Compound  Symmetry  System  Method  Remark  Result
cyclic CCHCH(O)CHCHCH adsorbed on the Mo(321) surface  -  -  rev-vdW-DF2  -  net charge of the adsorbed species by Bader analysis -2.00 e; ΔWF on adsorption, 1.11 nm² per adsorbate -0.43 eV; harmonic ν_max of the adsorbate 3072 cm^-1
CH3NC(CH3)NCH2O adsorbed on Cu(111)  -  -  rev-vdW-DF2  -  net charge of the adsorbed species by Bader analysis -1.00 e; ΔWF on adsorption, 0.9 nm² per adsorbate -1.15 eV; harmonic ν_max of the adsorbate 3071 cm^-1
iridium monosilicide  Pnma  randomly distributed Ir vacancies, 6% of Ir sites, equivalent to 3.0 per 100 total lattice sites  PBEsol  -  electronic density of states at the Fermi energy, N(EF) 0.33 states/(eV atom)
antipolar orthorhombic (Pbca) Hf0.5Zr0.5O2 with Sr on 9.38% of the cation sites and compensating vacancies on 4.69% of the O sites  -  stress-free, one quasi-random Zr15Hf14Sr3O61 cell  r2SCAN+rVV10  -  cell volume per cation 34.33 Å³
the gas-phase dissociative ionization e⁻ + SiHFBr2 → SiFBr2 + H⁺ + 2 e⁻  -  -  r2SCAN-D4//ωB97X-D3(BJ)  not checked against measurements  thermochemical threshold Eth(0 K) 17.28 eV
hydrogen–iridium neutral-atom pair in isolation  -  putative electronic ground state  scalar-relativistic r2SCAN  -  energy of the second-lowest electron configuration found relative to the lowest at r = 0.07 Å 0.33 eV; energy of the second-lowest electron configuration found relative to the lowest at r = 0.1 Å 0.38 eV; energy of the second-lowest electron configuration found relative to the lowest at r = 0.125 Å 0.15 eV; energy of the second-lowest electron configuration found relative to the lowest at r = 0.15 Å 0.49 eV; energy of the second-lowest electron configuration found relative to the lowest at r = 0.2 Å 0.59 eV; energy of the second-lowest electron configuration found relative to the lowest at r = 0.25 Å 0.18 eV
Si4O5N2 on Si(001)  -  Si atom (bonded to 2 O at 1.63 to 1.64 Å, 1 N at 1.72 Å and 1 Si at 2.34 Å; 4.4 Å from the defect's centre; 0.9 Å into the amorphous Si4O5N2 from the interface) at interstitial H (charge -1; 1.4 Å into the Si from the interface) in a stack  HSE06 ΔSCF  atoms' shifts narrowly missed their lab check; one small model of the interface; the frozen core made Si's shifts 12% too large in test molecules  Si 2p chemical shift relative to the same atom in the absence of the defect -0.32 eV
gas-phase reaction Hf(CH3O)3Cp + SiH3OH → Hf(OSiH3)(CH3O)3 + CpH  -  second reactant: a molecular model of a lone silanol, in its smallest model; surface modeled: silica  r2SCAN-D4//ωB97X-D3(BJ)  not checked against measurements  enthalpy of reaction at 298 K -18.0 kJ mol⁻¹
carbon  Fd-3m  lattice C atom given an initial recoil energy, 184-atom simulation box at 0 K, one trajectory at recoil energy 42.8 eV, 4 bonded C neighbours, knock-on along [-1 -0.32 -0.49] at 54° to the direction towards one of them, C atom 2.9 Å forward along the recoil axis and 0.4 Å off it  r2SCAN molecular dynamics  -  PKA displacement at t = 24.88 fs 2.87 Å; PKA displacement at t = 36.68 fs 3.32 Å; PKA displacement at t = 53.62 fs 3.06 Å; PKA displacement at t = 81.84 fs 2.94 Å; PKA displacement at t = 120.42 fs 3.09 Å
the aqueous oxidation of the Si-H bond of Si(OSiH3)3-H (a cluster model of silicon's native oxide) by peracetic acid  -  3 further explicit waters, etchant at 1 mol/L, multistep oxidation  B3LYP-D4/C-PCM  this method missed its lab check  G(top) − G(bottom) at 25 °C for the two points that set the ωB97M-V barrier 95.9 kJ mol⁻¹
model SiOCH: methylated a-SiO2, 2.8 Si-CH3 nm⁻², 1.4 OH nm⁻²  -  reaction iPrOH → OiPr* + H* (by O-H scission, opening one of the surface's Si-O bonds; iPrOH = isopropanol), 1.45 nm² surface unit cell  HSE06-D3(BJ)//r2SCAN+rVV10  not checked against measurements; one patch of a glass that a learned potential made; the slab may have a lower form  reaction energy with the products still adsorbed, referenced to the separated reactants -0.14 eV
Ge(100)-(2×1), with one H on each dimer atom  -  etch step (*Ge)2(*GeH)GeF + HF(g) → (*Ge)2GeF2 + *GeH2 (HF breaking the Ge-Ge dimer bond), 1.28 nm² cell  transition-state theory on rev-vdW-DF2//r2SCAN+rVV10  r2SCAN+rVV10 missed its lab check on barriers  log10 of the reaction rate per free site in s⁻¹ from the gas phase at 1 Torr and 25 °C -10.3; log10 of the reaction rate per free site in s⁻¹ from the gas phase at 1 Torr and 250 °C -4.4; log10 of the reaction rate per free site in s⁻¹ from the gas phase at 1 Torr and 600 °C -1.2; log10(k/s⁻¹) for barrier crossing from the adsorbed state at 25 °C -7.6; log10(k/s⁻¹) for barrier crossing from the adsorbed state at 250 °C 1.1; log10(k/s⁻¹) for barrier crossing from the adsorbed state at 600 °C 5.7